Simulation summary

## monolayer WS2, etch step Cl2(g) → Cl (held as an anion, near the surface but with no covalent bond to it) + Cl (on 1 S) (Cl2 breaking its Cl-Cl bond), 1.39 nm² cell
r2SCAN+rVV10 results
ZPE correction to E$_{a}$ (from the adsorbed state): -0.01 eV
zero-point energy correction to the transition-state energy, relative to the separated reactants: 0.01 eV
zero-point energy change upon adsorption prior to reaction: 0.01 eV
zero-point energy correction to the reaction energy, from separated reactants to product: 0.02 eV

## gas-phase reaction Cd(NMe2) → Cd + NMe2
ωB97M(2)//PBE0-D3(BJ) results
remark: not checked against measurements
BDE at 298 K: 8.9 kJ/mol

## O2 adsorbed on Si/Ti-terminated Ti5Si3(0001)
r2SCAN+rVV10//rev-vdW-DF2 results
remark: the same calculation in rev-vdW-DF2 missed its lab check on binding energies; run without spin, with rev-vdW-DF2's change with spin added; the program warned about an electronic state; some starts fell apart, so it may be short-lived
harmonic Gibbs free energy of adsorption at 10 Pa and 200 °C: -1.05 eV
harmonic Gibbs free energy of adsorption at 10 Pa and 300 °C: -0.80 eV
harmonic Gibbs free energy of adsorption at 10 Pa and 400 °C: -0.56 eV

## melt-quenched amorphous InGaZnO$_{4}$ (quench rate 270 K/ps), O atom (neighbours Zn at 1.84 Å (which has 3 O), In at 2.09 Å (6 O), In at 2.11 Å (6 O); 3.0 Å from the defect) at an O vacancy (charge 0; the missing O was bonded to 1 In, 1 Ga and 2 Zn; nearest metals Ga at 1.7 Å, In at 1.8 Å, Zn at 2.5 Å, Zn at 2.6 Å and Ga at 3.4 Å)
HSE06 on r2SCAN geometries results
remark: such values missed their lab check; a learned potential made the glass
oxygen-17 quadrupolar coupling C_Q: 4.23 MHz
asymmetry η$_{Q}$ of the quadrupole coupling tensor: 0.35

## Pca2₁ HfO$_{2}$ with 6.25% Nb on cation sites and 3.12% N on anion sites, zero stress, one Hf$_{30}$Nb$_{2}$O$_{62}$N$_{2}$ SQS supercell, best unconstrained minimum-energy path found for switching 32 f.u.
r2SCAN+rVV10 results
remark: not checked against measurements
ferroelectric switching energy barrier: 62.3 meV per formula unit

## dissociation step *Ti(HBr)(NH)Br$_{2}$ → *Ti(NH)Br$_{2}$ + *HBr on the (100) facet of TiN terminated by both N and Ti
harmonic transition-state theory on RPBE//rev-vdW-DF2 results
remark: freeing the products takes more than this barrier; a reactant or product has no intact minimum
log10 of the rate constant of the forward reaction in s⁻¹ at 200 °C: 13.0
log10 of the rate constant of the forward reaction in s⁻¹ at 300 °C: 13.0
log10 of the rate constant of the forward reaction in s⁻¹ at 400 °C: 13.0

## C (Fd$\bar{3}$m), copper interstitial migration, path: the lowest for long-range travel, charge 0
DFT (r2SCAN) results
remark: a rival form or path lies close; this method missed its lab check
lowest principal value of the migration dipole tensor, P$_{saddle}$ − ⟨P$_{ground}$⟩ with the ground state averaged over its orientations (positive when it dilates the lattice): -21.6 eV
middle principal value of the elastic dipole difference between the transition state and the orientational average of the ground state, positive for expansion: -12.4 eV
largest principal value of the saddle-point elastic dipole tensor relative to the orientationally averaged ground-state dipole tensor (positive for lattice expansion): 25.4 eV

## bare Ru(0001), methoxo(methyl)bis(methylcyclopentadienyl)hafnium adsorbed on a full inhibitor layer of 3-hexyne (bound by hexyne → C6H9* + ½ H2; 3.2 per nm²), 1.57 nm² cell
optB88-vdW//r2SCAN+rVV10 results
remark: not checked against measurements
energy of molecular adsorption, with negative values meaning bound: -0.93 eV

## (0001) surface of β-Si$_{3}$N$_{4}$ with 6.0 OH and 6.0 NH groups per square nanometre, ethanol adsorbed, cell footprint 1.50 nm²
optB88-vdW//r2SCAN+rVV10 results
remark: not checked against measurements; the slab has a lower form
energy of molecular adsorption, with negative values meaning bound: -0.83 eV

## molybdenum on the Co sublattice at the Σ11 (113)[1$\bar{1}$0] symmetric tilt grain boundary in fluorite CoSi$_{2}$, solute coverage 2.13 atoms/nm²
DFT (r2SCAN) results
nearest-neighbor Mo-Si distance (shortest): 2.46 Å
nearest-neighbor Mo-Co distance (shortest): 2.83 Å
net atomic charge of the Mo solute from Bader analysis: 0.17 e
change in grain boundary normal expansion with respect to the clean boundary: 0.14 Å

## hydrogenated amorphous silicon nitride (SiN:H) with 20% H (modelled as Si44N62H26), one Kr atom
r2SCAN+rVV10 results
remark: not checked against measurements; the glass is a bond-switching model
E$_{sol}$ (most stable site, vs. free gas, < 0 if bound, median of 5 cells): 0.45 eV
dissolution energy at the most favorable site including zero-point energy (referenced to the free gas, negative for binding, median across 5 cells): 0.47 eV

## Ta (Im$\bar{3}$m), under [111] uniaxial compressive stress
RPBE results
remark: past the first instability in r2SCAN
true compressive stress at 10% compression: 22.9 GPa
true compressive stress at 12% compression: 32.6 GPa
true compressive stress at 14% compression: 45.3 GPa
true compressive stress at 16% compression: 61.1 GPa
true compressive stress at 18% compression: 80.2 GPa
true compressive stress at 20% compression: 103.9 GPa

## bare AlN(10-10), N atom (bonded to 2 C and Si, and to Al of the surface; one of 2 alike) of intact adsorbed SiH(NMe2)3, coverage 1.08 per nm²
PBEsol ΔSCF on r2SCAN+rVV10 geometries results
remark: not checked against measurements; at best metastable, as a reacted form is lower
N 1s core-level shift relative to N bonded to 2 C and Si in gas-phase SiH(NMe2)3: 1.58 eV

## Zn vacancy decorated with 2 H near the a-Al$_{2}$O$_{3}$/a-InGaZn$_{4}$O$_{7}$ heterointerface, 2.4 Å into the a-InGaZn$_{4}$O$_{7}$ from interface 1
HISS results
remark: one site in one model; includes a wider rearrangement of the stack; not checked against measurements
E$_{bind}$(2 H) referenced to free atoms, positive for binding, q = 0 for both initial and final states: 10.72 eV
total binding energy with respect to 2 isolated H atoms (positive = stable), Fermi level at the a-InGaZn$_{4}$O$_{7}$ valence band edge: 11.51 eV
−ΔE for the capture of 2 free H atoms, E$_{F}$ at midgap of a-InGaZn$_{4}$O$_{7}$: 9.43 eV
total binding energy with respect to 2 isolated H atoms (positive = stable), Fermi level at the a-InGaZn$_{4}$O$_{7}$ conduction band edge: 6.03 eV

## HF$_{2}$⁻ attack on a GeF$_{3}$-OGe(OH)$_{3}$ cluster representing GeO$_{2}$ with Ge–O bond rupture in aqueous medium, 3 additional explicit water molecules, 1 M etchant, associative mechanism
B3LYP-D4/C-PCM results
remark: this method missed its lab check
free-energy increase ΔG at 25 °C between the two states identified by ωB97M-V as setting the barrier: 50.0 kJ/mol

## a-In–Ga–Zn–O with cation ratio In:Ga:Zn = 1:3:2, Ga atom (bonded to 5 O; to 6 O without the defect; 3.88 Å from the defect) at interstitial H (charge -1; as a hydroxyl; nearest metals Ga at 2.4 Å, Zn at 2.7 Å, Ga at 2.9 Å, In at 3.1 Å and In at 3.2 Å)
DFT (r2SCAN) results
remark: not checked against measurements; a learned potential made the glass; metals trap two of the electrons, and in HSE06 such forms are almost never as stable as charge +1; includes a lasting rearrangement of the glass; without the cell's charged background, about 0.2 eV higher per unit of positive charge; with the core hole its sign may differ
initial-state chemical shift of the Ga 1s binding energy from its mean in the defect-free film: 0.24 eV
initial-state chemical shift of the Ga 1s XPS binding energy from the same atom's defect-free value: 0.20 eV

## hafnium–tungsten neutral-atom pair in isolation, head-on impact, CM-frame energies, lowest electronic state obtained
scalar-relativistic Hartree-Fock results
remark: not checked against measurements
r$_{min}$ at 300 eV: 0.973 Å
r$_{min}$ at 1000 eV: 0.751 Å
r$_{min}$ at 3000 eV: 0.573 Å

## Si, S$_{Si}$-v$_{Si}$ associate, charge -1, spin 1/2, about Cs symmetry, nucleus: Si with 4 Si at 2.37 to 2.43 Å, 2.43 Å from the atom with the most spin, mean of 2 alike
DD-PBE0 on HSE06 geometries results
remark: sensitive to the k-mesh
site spin magnetisation (Voronoi-cell integration): 0.064 electrons

## unpassivated Ir(111) surface, reaction InMe3 → InMe2* + Me* (dissociative adsorption), cell cross-section 1.02 nm² parallel to the surface
r2SCAN+rVV10 results
remark: not checked against measurements
reaction energy relative to the separated reactants: -2.81 eV

## 2H-WSe2 (P63/mmc), N on Se's site next to interstitial H, 2H polytype, at the measured lattice, charge 0, C3v symmetry, atom: the defect's H, with 1 N as neighbours
DFT (r2SCAN) results
maximum eigenvalue of the atom's 3×3 on-site Hessian block (all other atoms frozen): 41.4 eV/Å²
second-largest eigenvalue of the single-atom Hessian (all other atoms frozen): 2.87 eV/Å²
on-site IFC (softest axis, other atoms fixed): 2.83 eV/Å²
harmonic zero-point energy difference (H minus D): 90 meV

## S-doped InAs (F-43m, 5.6×10²⁰ cm⁻³, 3.12% of As sites substituted), neutral dopants in a periodic supercell, lattice constants fixed at the undoped r2SCAN+rVV10 values, without SOC
DFT (r2SCAN) results
remark: not checked against measurements
free electrons per dopant: 1

## the gas-phase reaction [WOCl4]2 → 2 WOCl4
a collision-limit estimate on CCSD(T)//PBE0-D3(BJ) results
remark: not checked against measurements; at the collision or kT/h limit
log10 of the upper limit to the high-pressure-limit rate constant (s⁻¹) at 200 °C: 13.0

## amorphous SiO2 with 4.1 OH per nm², C atom (in a molecule with no bond to the surface; bonded to 3 H and Hf) of intact adsorbed Hf(MeCp)2Me(OMe), coverage 0.69 per nm²
PBEsol ΔSCF on r2SCAN+rVV10 geometries results
remark: not checked against measurements; one small patch, and a learned potential made the glass; the surface is metastable, as it has a lower form
core-level C 1s binding-energy shift (relative to C bonded to 3 H and Hf in gaseous Hf(MeCp)2Me(OMe)): 0.34 eV

## TiBr$_{4}$(a) → TiBr$_{3}$(a) + Br(a) on the Al-terminated (110) face of Al$_{3}$Ti
RPBE//rev-vdW-DF2 results
remark: this method puts whole depositions too far uphill; the program warned about an electronic state
ΔE$_{rxn}$ (species adsorbed separately): 0.01 eV